Computed values

Formula, Space group, Theory, Result
Li5CoF8, Cmmm, r²SCAN+U, electron DOS effective mass 14 m₀; Nc at 300 K 1.3e+21 cm^-3; energy separation to the next conduction band 0.01 eV; hole effective mass mh* 23 m₀; DOS effective mass m*_DOS (holes) 28 m₀; effective density of states in the valence band at 300 K 3.8e+21 cm^-3
C10H8I2N2Zn, C2/c, r²SCAN+SOC, hole-band spin splitting 0.00 meV; valence-band spin-splitting strength αv 0.00 eV Å; conduction band spin-splitting energy 0.00 meV; SOC-induced spin-splitting parameter α (conduction band) 0.00 eV Å